Calculated properties

* amorphous indium gallium oxide (In:Ga = 1:2 in atomic ratio) with interstitial oxygen: HISS (remark: a learned potential made the glass; not checked against measurements; it may sooner change its charge at most sites; a lower hop is often missed) standard deviation over sites of the lowest single-hop barrier (charge 0, the O-O bond passes to another pair of O) 0.20 eV
* m-HfO2, complex of a W dopant on a Hf site and interstitial O, charge +1, spin 1/2, about C1 symmetry, nucleus: O with 3 Hf at 2.03 to 2.17 Å, 2.58 Å from the atom with the most spin: DD-PBE0 on HSE06 geometries (remark: this charge is never the stable one) isotropic hyperfine parameter a for ¹⁷O -6.52 MHz, uniaxial hyperfine constant b of the oxygen-17 nucleus (A∥ = a + 2b) -4.90 MHz, net spin within the atom's Voronoi cell 0.027 electrons
* hydroxylated α-Al2O3(0001), with 15.3 bridging OH per nm², reaction O-H* + InCp → O-In* + CpH (first ligand exchange), 1.37 nm² cell: r2SCAN+rVV10 (remark: not checked against measurements) adsorption energy E_ads of the reactant (negative = exothermic) -0.55 eV, E(separated products) − E(separated reactants) 0.42 eV, energy of reaction ΔEr at the most favourable site studied (reactants and products both separated) -0.01 eV, energy change on going from infinitely separated reactants to surface-bound products, before any desorb 0.06 eV, ΔE for desorption of the volatile product 0.35 eV
* glassy As2Se3, reaction Se-Se + H2O → Se-OH + H-Se of one molecule with one Se-Se bond, reacting bond 2.36 Å long, chosen for a low transition-state energy, attacked atom Se bonded to 1 Se and 1 As, leaving atom Se bonded to 1 Se and 1 As, angle 99° to the bond: rev-vdW-DF2 on r2SCAN+rVV10 geometries (remark: barely checked against measurements; a learned potential made the glass; probably about 0.2 eV too low, to judge by coupled cluster on molecules; a higher saddle may lie on the way) barrier height ΔE‡ relative to the infinitely separated molecule and glass 1.11 eV, ΔE‡ relative to the molecule's lowest minimum beside the bond 1.28 eV
* VSi2 (space group P6222), freestanding 0.61-nm-diameter nanowire oriented along the [0001] direction, 15-atom V5Si10 repeat unit: RPBE on rescaled r2SCAN geometries (remark: this method missed its lab check on elements' work functions; partly reconstructed from the ideal cut) work function 4.67 eV
* isolated Ru_ad on Au(111) (biaxial tension, ε = 3%): transition-state theory on r2SCAN+rVV10 (remark: not checked against measurements; the adatom is metastable, as it's lower once it enters or rearranges the surface; probably depends on the cell's size; the prefactor is assumed, and may be tenfold off) rate per path of the adatom exchange mechanism with a surface-layer atom at 25 °C 810000 s⁻¹, rate per path of the adatom exchange mechanism with a surface-layer atom at 100 °C 1.7e+07 s⁻¹, rate per path of the adatom exchange mechanism with a surface-layer atom at 250 °C 5.2e+08 s⁻¹, rate per path of the adatom exchange mechanism with a surface-layer atom at 400 °C 3.5e+09 s⁻¹
* amorphous oxide of Ga and Zn in the atomic ratio 1:5, O atom (bonded to 1 Ga and 2 Zn; 2.88 Å from the defect) at an O vacancy holding two H (charge 0; as two H on metals; the missing O was bonded to 4 Zn; nearest metals Zn at 1.6 Å, Zn at 2.1 Å, Zn at 2.1 Å, Zn at 2.7 Å and Zn at 3.5 Å): HSE06 on r2SCAN geometries (remark: such values missed their lab check; a learned potential made the glass; includes a lasting rearrangement of the glass) ¹⁷O quadrupole coupling C_Q (eQV_zz/h) 5.09 MHz
* a-SiO2 with a free-OH surface coverage of 1.4 groups/nm², etch step (*O)3SiF + H2O(g) → (*O)2SiF(OH) + *OH (H2O breaking the Si-O back bond), at the Si atom initially bonded to one F (1.58 Å) and three O (1.63, 1.63, 1.65 Å), 1.65 Å bond cleaved, 1.45 nm² surface cell: rev-vdW-DF2//r2SCAN+rVV10 (remark: not checked against measurements; one patch of a glass that a learned potential made; one site of one small amorphous model; the surface is metastable, as it has a lower form) adsorption energy E_ads before reaction (negative = exothermic) -0.78 eV, energy change on forming the product from the separated reactants -1.59 eV
* 4H-SiC, complex of a F dopant on a C site and a Mg dopant on a Si site, 4H polytype, charge 0, spin 1/2, on the hexagonal site of C and the quasi-cubic site of Si, about C1 symmetry, nucleus: C with 4 Si at 1.85 to 1.90 Å, 1.85 Å from the atom with the most spin: HSE06 (remark: this charge is never the stable one) carbon-13 contact hyperfine coupling 13.5 MHz, dipolar ¹³C hyperfine coupling constant T (A∥ = a_iso + 2T) 4.77 MHz, net spin within the atom's Voronoi cell 0.050 electrons, Ns↑ − Ns↓ in the atom's PAW sphere 0.002 electrons, p-orbital spin population in the atom's PAW sphere 0.018 electrons
* adsorbate-free Mo(110), band of the skeletal bend at O bonded to Al, C and two Mo (mixed with the rock of CH3 bonded to C; one mode per cell) at the reacting site after the step AlMe2(OiPr) → AlMe(OiPr)* + Me*, cell area 1.1 nm²: rev-vdW-DF2 (remark: not checked against measurements; the product may have lower forms) surface-normal component of the infrared intensity per cell 1.8 km/mol
* amorphous In-Ga-Zn-O (In:Ga:Zn = 4:1:1), In atom (bonded to 5 O; 3.36 Å from the defect) at an O vacancy holding two H (charge 0; as two H on metals; the missing O was bonded to 4 In; nearest metals In at 2.1 Å, In at 2.2 Å, In at 2.3 Å, In at 2.4 Å and Ga at 3.2 Å): HSE06 on r2SCAN geometries (remark: such values missed their lab check, which had only other elements; a learned potential made the glass) ¹¹⁵In NMR quadrupolar coupling parameter C_Q 303 MHz
* amorphous In-Ga-Zn-O (In:Ga:Zn = 2:3:1), nearest metal to an H on metal at interstitial H (charge -1): LAK ΔSCF on r2SCAN geometries (remark: not checked against measurements; a learned potential made the glass; without the cell's charged background, about 0.2 eV higher per unit of positive charge; most sites include a lasting rearrangement of the glass; most sites probably have a lower form) Ga 2p XPS binding-energy shift from the element's average in the defect-free film (mean over 15 Ga-occupied sites) -0.21 eV, Ga 2p CLS (min. of 15 Ga sites, site BE minus average Ga BE in the defect-free film) -0.82 eV, Ga 2p core-level shift (CLS) from the mean Ga 2p BE of the defect-free film, maximum across the 15 sites that are Ga 0.10 eV, ΔEB(Ga 2p) averaged over the 7 sites with a first coordination shell of 3 O and 1 H, measured from the mean Ga value in the film without defects -0.19 eV, ΔEB(Ga 2p) averaged over the 6 sites with a first coordination shell of 4 O and 1 H, measured from the mean Ga value in the film without defects -0.12 eV